We ran r²SCAN+rVV10 on Ga2In2ScN5 (R3m, No. 160) and found that its theoretical largest energy gap near the Fermi level is 0.901 eV and its theoretical energy of the lowest unoccupied state relative to the highest occupied state is 0.901 eV.
We ran HSE06 on Sn2SrTe3 (Pmc2_1, No. 26) and found that its length of lattice vector a is 4.336 angstrom, its b lattice parameter is 11.84 angstrom, its cell length c is 7.970 angstrom, its theoretical density is 5.743 g/cm³, its average nearest-neighbor distance is 3.069 angstrom and its minimum atomic pair distance r_min is 2.907 angstrom.
When the (100) surface plane of AuRh2Zr2 (P4/mbm, No. 127) (11.0 Å thick) is calculated with HSE06 (remark: doubtful: it includes the strain energy of another functional's geometry), the γ_surf is 1.86 J/m2.
We ran r2SCAN on sulfur on the nitrogen site (S(N)) (site 3 of 3) in alpha-P3N5 (C2/c, No. 15) (1/30 substitution) (remark: doubtful: two programs disagree under PBEsol) and found that its substitution energy is 4.22 eV.
We ran r2SCAN on Fe substituting for Rh in TiRhCo2 (P4/mmm) (1 in 8) (remark: doubtful: the cells may be in different spin or electronic states, so their differences needn't come from the stated change) and found that its length of lattice vector a is 3.602 angstrom, its cell length c is 3.876 angstrom, its average distance from the dopant site to its 12 nearest neighbors is 2.585 angstrom and its volumetric strain based on volume per atom is 3.893 %.
When the neutral hydrogen interstitial (H(i)) in In2LaKCl6 (R3, No. 146) (supercell of 30 atoms) is calculated with LDA, the total magnetization of the cell is 1 μB and the largest local spin magnetic moment μ_spin is 0.215 μB.
When the (001) surface plane of CoSc4Sb (C2/c, No. 15) (12.6 Å thick) is calculated with SCAN+rVV10, the electron work function is 3.29 eV.
When zinc on the cadmium site (Zn(Cd)) in Hg2CdMgTe4 (R3m, No. 160) (1/4 substitution) is calculated with HSE06 (remark: doubtful: it includes the strain energy of another functional's geometry), the substitution energy is 0.03 eV.